Simulation summary

| Crystal | Symmetry | System | Theory | Remark | Result |
|---|---|---|---|---|---|
| ZB GaAs | - | interstitial oxygen, -2 charge state, Td symmetry | RPBE at r2SCAN's lattice | - | average O–Ga bond length (4 bonds of the defect O, 64-site supercell, single k-point) 2.094 Å |
| clean β-Ga2O3(010) | - | ordered monolayer of the thiol C18H38S (R-SH → RS* + H*, R = octadecyl, H* on a surface anion), surface density 4.37 molecules per nm², 3 in each cell | rev-vdW-DF2 | not checked against measurements; the uncoated surface has a lower, rebuilt form | ΔE_rxn per molecule (vs uncoated surface + gas, negative if favourable) -3.35 eV; area-normalized reaction energy with respect to the uncoated substrate and the vapor (negative values favorable) -14.6 eV/nm² |
| Al(CH3)3 adsorbed on Al/Co-terminated CoAl(110) precovered with 6.6 Cl per nm² | - | 0.91 nm² cell | optB88-vdW//rev-vdW-DF2 | the same calculation in rev-vdW-DF2 missed its lab check on clean surfaces; an adsorbed state may be short-lived; it may split as it lands; it binds differently on the clean surface | adsorption energy difference from the bare surface (positive if weaker) 0.59 eV |
| reaction Ti(N(CH3)2)2Cl2* → Ti(N(CH3)2)Cl2* + N(CH3)2* on Si-terminated C54-TiSi2(111) precovered with 7.3 CH3 per nm² | - | supercell area of 1.36 nm² | r2SCAN+rVV10//rev-vdW-DF2 | the same calculation in rev-vdW-DF2 missed its lab check on clean surfaces' barriers; the layer has a lower arrangement that the search missed; the surface itself rearranges; counts from the reactant's rearranged layer; the top may be too high, as its layer is in a higher form than the reactant's; may include a further rebuilding of the surface; a lower path, on which other bonds change too, may exist; it binds differently on the clean surface | change in transition-state energy from the clean surface, with both energies relative to the gas 4.40 eV |
| OH-terminated α-cristobalite SiO2(101) with 4.9 OH nm⁻² as single silanols | - | reaction O-Si(SiCl3)Cl(OH)* + H2O → O-Si(SiCl3)(OH)2* + HCl (co-reactant's ligand exchange; following O-H* + Si2Cl6 → O-Si(SiCl3)Cl2* + HCl and then O-Si(SiCl3)Cl2* + H2O → O-Si(SiCl3)Cl(OH)* + HCl; the grafted Si is bonded to one O of the surface; SiCl3 = trichlorosilyl), cell area 1.63 nm² | transition-state theory on HSE06-D3(BJ)//r2SCAN+rVV10 with a CCSD(T) cluster correction | r2SCAN+rVV10 missed its lab check on barriers; a higher saddle may lie on the way; a lower path may exist | log10 of the rate constant (s⁻¹) for reaction from the adsorbed state at 300 °C -0.2; log10 of the rate constant (s⁻¹) for reaction from the adsorbed state at 400 °C 1.5 |
| gaseous W(CO)(PH3) | - | name: carbonyl(phosphine)tungsten | G0W0@ωB97X-D3(BJ)//ωB97X-D3(BJ) | not checked against measurements | binding energy of the occupied level numbered 7 from the HOMO, degenerate sets counted once 11.5 eV; binding energy of the occupied level numbered 8 from the HOMO, degenerate sets counted once 11.8 eV; binding energy of the occupied level numbered 9 from the HOMO, degenerate sets counted once 13.1 eV; binding energy of the occupied level numbered 10 from the HOMO, degenerate sets counted once 13.1 eV; binding energy of the occupied level numbered 11 from the HOMO, degenerate sets counted once 13.3 eV; binding energy of the occupied level numbered 12 from the HOMO, degenerate sets counted once 13.5 eV |
| wurtzite AlN | P63mc | titanium-germanium pair (Ti_Al–Ge_Al), charge +1, spin 1/2, about Cs symmetry, nucleus: Al with 4 N at 1.85 to 1.94 Å, 3.19 Å from the atom with the most spin, mean of 2 alike | HSE06 | the isotropic part lacks core polarization | a_iso(²⁷Al) 4.66 MHz; ²⁷Al anisotropic hyperfine constant b (A∥ = a + 2b) 0.60 MHz |
| monoclinic ZrO2 | P21/c | vacancy-germanium pair (V_O–Ge_Zr), charge +1, spin 1/2, on the O site with 3 Zr at a mean 2.09 Å, about C1 symmetry, nucleus: Ge with 4 O at 1.82 to 2.09 Å, part of the defect and with the most spin | HSE06 | this charge is never the stable one; the isotropic part lacks core polarization | ⁷³Ge principal hyperfine coupling constant of smallest magnitude -876 MHz; germanium-73 hyperfine tensor eigenvalue with the middle absolute value -878 MHz; principal ⁷³Ge HFCC of greatest magnitude -919 MHz |
| gas-phase ion-pair formation e⁻ + Al(EtCp)Me → AlMe⁺ + EtCp⁻ + e⁻ | - | - | CCSD(T)//ωB97X-D3(BJ) | not checked against measurements | thermochemical threshold at 0 K 8.05 eV |
| reaction TaH2(NH3)Cp2* → TaH2Cp2* + NH3* on N-terminated ε-TaN(10-11) | - | - | RPBE//rev-vdW-DF2 | this method puts whole depositions too far uphill; an adsorbate's ring lies on the surface, and has nearly left its metal | energy of reaction with all species adsorbed separately -1.15 eV |
| subsurface S interstitial in Ni-terminated δ-Ni2Si(100) | - | axes b < a < c, 1.9 S atoms/nm², most stable site 2.15 to 4.3 Å deep | RPBE on rescaled rev-vdW-DF2 geometries | the same calculation in rev-vdW-DF2 missed its lab check on pure metals; a host atom moved far off its site; metastable, as a structure with a displaced host atom lies over 1 eV lower | relative energy (on-surface sulfur taken as zero) 5.31 eV |
| 3H-decorated Si vacancy near the Si4O5N2/Si(001) interface | - | 1.0 Å from interface 1 on the Si side | HISS | one site in one model; the same calculation in HSE06 missed its lab check | +1/0 CTL with respect to the VBM of Si 0.73 eV; 0/-1 CTL with respect to the VBM of Si 1.32 eV |
| H at an O vacancy near the interface of SiO2 with relaxed Si0.25Ge0.75(001) | - | 0.0 Å from interface 1 on the amorphous SiO2 side | r2SCAN | one site in one model; the same calculation in HSE06 missed its lab check | E(+1/-1) − EV, with EV of Si0.25Ge0.75 0.10 eV |
| aqueous-phase scission of the silicon–oxygen bond in SiF3-OSiH3 (a molecular model for SiO2) by the HF2⁻ ion | - | without additional explicit water molecules, etchant 1 mol L⁻¹, associative route | ωB97M-V/C-PCM//B3LYP-D4 | this method missed its lab check; no saddle was found, so a constrained structure stands in for it; with so few waters the separated reactants lie too high, so the etchant seems too reactive | Gibbs energy of activation Δ‡G for TS1 measured from the isolated reactants (formation of the Si-F bond, 25 °C) 19.5 kJ mol⁻¹ |
| monoclinic HfO2 | P21/c | C on O's site next to Sn on Hf's site, on the O site with 4 Hf neighbours at a mean 2.20 Å, net spin 2 μB at charge 0 and 1 μB at charge -1, in a metastable form at charge 0 | DD-r2SCAN | one charge is never the lowest (negative U); the host also self-traps holes; such values missed their lab check | classical (Franck-Condon) emission energy for radiative hole capture at charge -1 2.10 eV; vertical photoionisation energy for hole release from charge state 0 4.17 eV |
| unmodified RuO2 (110) surface | - | ordered monolayer of the phosphonic acid C18H39O3P (R-PO(OH)2 → RPO3H* + H*, R = octadecyl, H* on a surface anion) | BEEF-vdW on rev-vdW-DF2 geometries | not checked against measurements; r2SCAN+rVV10's magnetism here may be an artefact; a small difference, which magnifies errors; at one density or more, a proton has passed between the heads, so the equation gives their average form; at one density or more, without spin, though the layer may be magnetic | reaction energy per additional molecule as coverage goes from 2.55 to 3.40 nm⁻² (negative if favourable) -1.6 eV |
| the gas-phase dissociative ionization e⁻ + LaCp2Br → LaCp2⁺ + Br + 2 e⁻ | - | - | r2SCAN-D4//ωB97X-D3(BJ) | not checked against measurements | thermochemical threshold at 0 K 9.43 eV |
| antipolar orthorhombic (Pbca) Hf0.75Zr0.25O2 with Ga on 6.25% of the cation sites and compensating vacancies on 1.56% of the O sites | - | stress-free, one quasi-random Hf23Zr7Ga2O63 cell | r2SCAN+rVV10 | not checked against measurements | total energy difference with respect to the polar Pca2_1 polymorph -6.7 meV per formula unit |
| Si3Ge:Bi (P-4m2, [Bi] = 1.9×10²⁰ cm⁻³, 1.56% of Ge sites) | - | chemically ordered alloy, periodic neutral impurities, r2SCAN lattice of the undoped host | r2SCAN | the same calculation in HSE06 missed its lab check | spin–orbit coupling (SOC) correction to the optical mass for rigid-band filling of the pure host to the same electron density 0.0 % |
| NH-decorated oxygen vacancy close to the a-SiO2/a-InGaZnO4 interface in model 2 | - | 2.3 Å from interface 1 on the amorphous InGaZnO4 side | HSE06 | one site in one model; the defect moves or rebonds away from this site; an unsure charge correction; a lower structure may be missing; the passivant doesn't stay bonded at the defect; includes a wider rearrangement of the stack; not checked against measurements | passivation reaction energy (negative if exothermic) exchanging atoms with N2 molecules and H2 molecules, Fermi level at mid-gap of amorphous InGaZnO4 1.16 eV; passivation reaction energy (negative if exothermic) from NH3, releasing H2, Fermi level at mid-gap of amorphous InGaZnO4 2.27 eV |
| SiH3CH3* dissociating to SiH2CH3* + H* on Co/Si-terminated CoSi(100) at 1.3 iPr-amd/nm² | - | 1.56 nm² cell, iPr-amd: N,N'-diisopropylacetamidinate | RPBE//rev-vdW-DF2 | the clean surface's cell may differ in width | change in transition-state energy from the clean surface, with both energies relative to the gas 0.47 eV |
| adsorbed HF splitting into F* and H* on the Al/Ir-terminated IrAl (110) facet precovered with 11.7 F per nm² | - | supercell area of 1.02 nm² | RPBE//rev-vdW-DF2 | the layer has a lower arrangement that the search missed; the surface itself rearranges; counts from the reactant's rearranged layer; the top may be too high, as its layer is in a higher form than the reactant's; may include a further rebuilding of the surface | change in transition-state energy from the clean surface, with both energies relative to the gas 0.51 eV |
| cyclo[C(CH2CH2)CHCHCHCH]* → cyclo[C(CH2CH)CHCHCHCH]* + H* on Ir(100) | - | - | harmonic transition-state theory on rev-vdW-DF2 | this method missed its lab check on barriers | 200 °C forward rate constant, log10(k/s⁻¹) 12.5; 300 °C forward rate constant, log10(k/s⁻¹) 12.6; 400 °C forward rate constant, log10(k/s⁻¹) 12.6; log10 of the reverse rate coefficient in s⁻¹ per surface site at 300 °C, for unit coverages of the reacting species 7.1 |
| short-circuited Ru(0001)/wurtzite Al0.86B0.14N(0001)/Ru(0001) capacitor | - | monodomain film with 8 cation planes, chemically ordered with the minority cation in zigzag chains, lattice mismatch taken up by straining the hcp Ru | LDA on r2SCAN+rVV10 geometries | the same calculation in HSE06 missed its lab check; an interface reacted | EC − EF at the interface that the polarisation points away from 2.55 eV; electron Schottky barrier height with polarization pointing toward the interface 3.16 eV; φBp at the interface where P points from the electrode into the film 2.04 eV; EF − EV at the interface that the polarisation points towards 1.43 eV |